First-principles data

r²SCAN on HSE06 geometries run on hexagonal GaN, nitrogen antisite on the gallium site, charge +1, spin 1/2, about C3v symmetry, nucleus: Ga with 4 N at 1.87 to 1.96 Å, 3.51 Å from the atom with the most spin, mean of 3 alike (remark: the isotropic part lacks core polarization; in a test radical the isotropic part was over 25% off the all-electron value) finished: A_iso(⁶⁹Ga) = -31.4 MHz, ⁶⁹Ga anisotropic hyperfine parameter b (A∥ = a + 2b) = -0.90 MHz